Simulation summary

Ni2MnFe (P4/mmm) by GGA-PBE (remark: doubtful) → density of states within about 0.2 eV of the Fermi level 0.756 states/eV per atom, mean Fermi velocity 3.437 10⁵ m/s, spin polarisation near the Fermi level -41.64 %